{"formula": "antipolar orthorhombic (Pbca) HfO2 with Er on 6.25% of the cation sites and compensating vacancies on 1.56% of the O sites", "case": "clamped to the polar phase's (111) plane at +2% biaxial strain, in its own lowest orientation, one quasi-random Hf30Er2O63 cell", "xc": "r2SCAN+rVV10", "Q_Bader(Er), mean [e]": 2.23, "Q_Bader(Hf), mean [e]": 2.73, "Q_Bader(O), mean [e]": -1.37}